Simulation summary

Formula; Symmetry; Case; Method; Remark; Density of states within about 0.4 eV of the Fermi level [states/eV per atom]
Ag₅O₆PbSn; P312; neutral missing O atom, 26-atom host supercell; DFT-r2SCAN; doubtful: the average over energy may be far from the value at the Fermi level itself, and can even change the other way; 0.095